Calculated properties

polar orthorhombic HfO2 (Pca21), (H_{i} + Ti_{Hf}) complex, charge -3, spin 1, about C1 symmetry, nucleus: O with 2 Hf at 1.99 to 2.06 Å and 1 Ti at 2.21 Å, 2.21 Å from the atom with the most spin by HSE06 (remark: the electron may be partly the host's own) → principal ¹⁷O hyperfine value (smallest in size) 0.28 MHz, principal ¹⁷O hyperfine value (middle in size) 1.76 MHz, principal ¹⁷O hyperfine value (largest in size) 2.66 MHz, core-polarization part of the isotropic ¹⁷O hyperfine coupling 0.27 MHz
SiF3-N(SiH3)2 + HF reaction in water (Si–N bond breaking, silicon nitride cluster model), 2 further explicit waters, etchant at 1 mol/L, associative path by ωB97M-V/SMD//B3LYP-D4 (remark: this method missed its lab check; ωB97M-V's Si-N barriers are far below those from measured etch rates) → gas-phase electronic part of the Gibbs energy barrier at 25 °C -19.0 kJ/mol, continuum solvation part of the Gibbs energy barrier at 25 °C -4.1 kJ/mol, zero-point part of the Gibbs energy barrier at 25 °C 2.6 kJ/mol, thermal enthalpy part of the Gibbs energy barrier at 25 °C -1.2 kJ/mol, entropic (-TΔS) part of the Gibbs energy barrier at 25 °C 53.9 kJ/mol
wurtzite GaN (P63mc), interstitial Cl, charge +1, no free-carrier scattering, 1e20 defects/cm³ by r2SCAN + T-matrix and Boltzmann transport (remark: this method missed its lab check on dopants that give free carriers; the defect's scattering is probably a little low) → mean phonon-defect scattering rate (1 THz) 1.8 ns⁻¹, mean phonon-defect scattering rate (1.5 THz) 22 ns⁻¹, mean phonon-defect scattering rate (2 THz) 190 ns⁻¹, mean phonon-defect scattering rate (3 THz) 53 ns⁻¹, mean phonon-defect scattering rate (4 THz) 83 ns⁻¹, mean phonon-defect scattering rate (6 THz) 87 ns⁻¹
amorphous InZnO_x (In/Zn = 1/5), O atom (neighbours Zn at 1.86 Å (which has 2 O), Zn at 2.01 Å (4 O), Zn at 2.01 Å (4 O), In at 2.15 Å (5 O); 3.23 Å from the defect) at interstitial H (charge -1; as H on metal; nearest metals Zn at 1.7 Å, Zn at 1.7 Å, Zn at 1.9 Å, Zn at 3.1 Å and Zn at 3.2 Å) by HSE06 ΔSCF on r2SCAN geometries (remark: not checked against measurements; a learned potential made the glass; usually not the lowest form at this charge; without the cell's charged background, about 0.2 eV higher per unit of positive charge) → core-level O 1s binding-energy shift (relative to its element's mean in the defect-free film) 0.54 eV
fluorinated α-Al2O3(0001), with 15.3 F per nm², ligand transfer F* + B(CH3)3 → CH3* + BF(CH3)2, which hands CH3 to a top Al atom (originally bonded to 3 O and 3 F), 1.37 nm² cell by rev-vdW-DF2//r2SCAN+rVV10 (remark: not checked against measurements; a surface atom is also pulled from its site; the product has a lower form) → reaction energy (from the separated reactants to the separated products) 2.29 eV, desorption energy of the gaseous product 0.53 eV
freestanding (001)-oriented Hf0.5Zr0.5O2 thin film 6 cation layers thick, cut from the ferroelectric orthorhombic Pca2_1 phase, polar axis c, Hf and Zr in alternate planes, 1×2 cell, with 2 × (OH⁻ added on the positive face and H⁺ added on the negative face), doped with 1 Ta for Hf and 1 N for O per 53 Å² cell, dopants in the middle layers by r2SCAN on r2SCAN+rVV10 geometries (remark: not checked against measurements) → solution energy (taking up monoclinic TaON and giving off monoclinic HfO2) 0.483 eV per Ta
In-Ga-Zn oxide (amorphous, 2:3:1 metal atomic ratio), O atom (neighbours In at 2.06 Å (which has 4 O), In at 2.18 Å (5 O), In at 2.20 Å (6 O); 3.26 Å from the defect) at an O vacancy holding one H (charge 0; as H on metal; the missing O was bonded to 2 In and 2 Ga; nearest metals Ga at 2.0 Å, Ga at 2.0 Å, In at 2.5 Å, In at 2.5 Å and In at 3.5 Å) by r2SCAN (remark: a learned potential made the glass; this form is never the stable one in HSE06) → net s spin on the atom (in its PAW sphere) 0.005 electrons, net p spin on the atom (in its PAW sphere) 0.047 electrons
RuSi (Pm-3m), Ar migration by the interstitial mechanism, at rest Ar takes a site of Si and pushes that atom out, at the highest saddle for diffusion in three dimensions, Ar next to 2 Si and 4 Ru, host Si displaced off the lattice sites by r2SCAN → vibrational energy ħω of Ar in the fixed host (lower of two modes across the path) 32 meV, vibrational energy ħω of Ar in the fixed host (higher of two modes across the path) 32 meV
CH3* on CO-precovered Ru(0001), 9.8 CO nm⁻², 1.02 nm² cell by r2SCAN+rVV10//rev-vdW-DF2 (remark: the same calculation in rev-vdW-DF2 missed its lab check on clean surfaces) → adsorption energy (negative if bound) -2.07 eV, change in adsorption energy from the clean surface (positive if weaker) 0.39 eV
H interstitial in amorphous Ga-Zn-O (Ga:Zn = 5:1), 174-atom sample no. 2 by DD-PBE0 + transition-state theory with r2SCAN prefactors (remark: a learned potential made the glass; the activation energy is too high, to judge by measurements) → log10 of the defect's diffusivity in cm²/s (charge +1, at 100 °C) -13.1, log10 of the defect's diffusivity in cm²/s (charge +1, at 200 °C) -10.8, log10 of the defect's diffusivity in cm²/s (charge +1, at 300 °C) -9.3, log10 of the defect's diffusivity in cm²/s (charge +1, at 400 °C) -8.4
amorphous InZnO_x (In/Zn = 2/1), O atom (bonded to 2 In and 2 Zn; 3.97 Å from the defect) at an O vacancy with one H 3.8 Å away (charge -1; as H on metal; the missing O was bonded to 3 In and 1 Zn; the metals nearest to the vacant site are Zn at 1.8 Å, In at 1.8 Å, In at 2.2 Å, Zn at 2.9 Å and In at 3.2 Å) by r2SCAN (remark: such values missed their lab check; a learned potential made the glass; it may ionize in a larger cell; metals trap two of the electrons, and in HSE06 such forms are almost never as stable as charge +1; the sign means little, as η is near 1) → quadrupole coupling C_Q of ¹⁷O 3.18 MHz, field-gradient asymmetry η 0.91
ordered Hf0.5Zr0.5O2 (Pc), La_{Hf}, net spin 1 μB at charge 0 and 0 μB at charge -1 by r2SCAN (remark: the same atoms are lower as another defect; such energies were too low in their lab check) → vertical emission energy if radiative (electron capture at charge 0) 3.19 eV
Rh (Fm-3m), cleavage through a sheet of Mn on Rh sites in the (111) plane, 4.0 Mn per nm² or 1 per 4 primitive cells of the plane, neutral cell, cut between atomic planes 2.19 Å apart by r2SCAN (remark: r2SCAN probably overstates the clean faces' magnetism) → traction (at a rigid opening of 0.25 Å) 27.5 GPa, traction (at a rigid opening of 0.45 Å) 32.9 GPa, traction (at a rigid opening of 0.65 Å) 31.4 GPa, traction (at a rigid opening of 0.9 Å) 26.1 GPa, traction (at a rigid opening of 1.4 Å) 15.1 GPa, traction (at a rigid opening of 2.2 Å) 5.04 GPa
cubic NiSi2 (Fm-3m), nitrogen trapped by the nickel vacancy, N next to 3 Si by r2SCAN (remark: not checked against measurements) → binding energy of interstitial N to the vacancy (positive if they attract, without zero-point energy) 1.21 eV, binding energy of interstitial N to the vacancy (positive if they attract, with zero-point energy) 1.22 eV
the transition state in the aqueous cleavage of the Si-Si bond of SiH(OSiH3)(SiH3)-SiH3 (a cluster model of silicon's native oxide) by HF with H3O⁺, 3 further explicit waters, etchant at 1 mol/L, its parts already together, direct path with no adduct; at this point: Si-F forms, Si-Si breaks and 4 H transfers by B3LYP-D4/C-PCM → Si-Si distance (bond to the leaving group) 2.889 Å, magnitude of the imaginary frequency 113 cm-1, Si-F distance (forming bond) 1.709 Å, angle between the forming bond and the bond to the leaving group 168 degrees
rearranged NH2/NH-functionalized a-Si3N4 surface, one impact of a neutral 50 eV Ar atom, incident at 55° from the normal, on a line that passes 1.34 Å from H 2.4 Å below the top and 1.36 Å from N 3.0 Å below the top, slab at 0 K by r2SCAN molecular dynamics (remark: one trajectory, not a mean; a learned potential made the glass) → kinetic energy of the atoms that stay (at the run's end, after 283 fs) 9.70 eV, gain in potential energy (at the run's end, after 283 fs) 13.48 eV, energy carried off by the damping that stands for the surrounding solid (at the run's end, after 283 fs) 14.88 eV
bare GaP(110), etch step *GaF + HF(g) → *GaF-F + H (on 1 P) (HF splitting its H-F bond; once the site has reacted with 1 HF), 1.25 nm² cell by HSE06-D3(BJ)//r2SCAN+rVV10 (remark: not checked against measurements) → adsorption energy before reaction (negative if bound) -0.95 eV
insertion channel of the gas-phase SiCl2 + Pt(CH3)2(CO)2 reaction leading to Pt(SiCl2CH3)(CH3)(CO)2 by CCSD(T)//ωB97X-D3(BJ) (remark: the same calculation in ωB97M-V missed its lab check on activation energies; its basis overbinds saddles with such heavy atoms, so the barrier is probably too low) → activation enthalpy at 298 K (from separated reactants, singlet path) -17.1 kJ/mol
diamond cubic Si (Fd-3m), In on Si's site next to In on Si's site, net spin 0 μB at charge 0 and 1 μB at charge -1 by HSE06 → mass-weighted displacement ΔQ between the charge states (0/-1) 2.16 amu^½ Å, largest displacement of an atom between the charge states (0/-1) 0.13 Å
amorphous GaZnO_x (Ga/Zn = 2/1), O atom (bonded to 3 Ga; 3.05 Å from the defect) at an O vacancy with one H 2.0 Å away (charge -1; as H on metal; the missing O was bonded to 2 Ga and 2 Zn; the metals nearest to the vacant site are Ga at 1.5 Å, Zn at 1.6 Å, Ga at 2.0 Å, Zn at 2.7 Å and Zn at 2.8 Å) by LAK on r2SCAN geometries (remark: such values missed their lab check; a learned potential made the glass; metals trap two of the electrons) → quadrupole coupling C_Q of ¹⁷O 5.47 MHz
4H-SiC, (F_{C} + C_{Si}) complex, 4H polytype, charge +2, Cs symmetry by HSE06 at r2SCAN's lattice → mean distance from C to 3 C neighbours (for the defect's C) 1.563 Å, mean distance from F to 2 Si neighbours (for the defect's F) 1.899 Å
tetragonal (P42/nmc) phase of ZrO2 doped with Tm on 6.25% of cation sites, with 1.56% of the O sites vacant for charge compensation, stress-free, one quasi-random Zr30Tm2O63 cell by PBEsol (remark: the same calculation in r2SCAN+rVV10 missed its lab check) → mean static permittivity (at fixed strain) 43.3, lowest principal static permittivity (at fixed strain) 22.3, middle principal static permittivity (at fixed strain) 53.0, highest principal static permittivity (at fixed strain) 54.6
cleavage of the Si–O bond of Si(OH)3-OH by F⁻ in water, 6 further explicit waters, etchant at 1 mol/L, an alternative to the lowest path found, associative path by LC-ωPBE-D3(BJ)/SMD//B3LYP-D4 (remark: this method missed its lab check) → Gibbs energy barrier at 25 °C (largest rise from the reactants or any minimum reached first) 75.8 kJ/mol
amorphous InGaO_x (In/Ga = 1/2), Ga atom (bonded to 5 O; 3.04 Å from the defect) at interstitial H (charge -1; as H on metal; nearest metals Ga at 1.7 Å, In at 1.9 Å, Ga at 3.0 Å, Ga at 3.3 Å and In at 3.3 Å) by r2SCAN (remark: not checked against measurements; a learned potential made the glass; usually not the lowest form at this charge; without the cell's charged background, about 0.2 eV higher per unit of positive charge; with the core hole its sign may differ) → initial-state Ga 1s binding-energy shift (relative to its element's mean in the defect-free film) 0.47 eV, initial-state Ga 1s binding-energy shift (relative to the same atom without the defect) 0.12 eV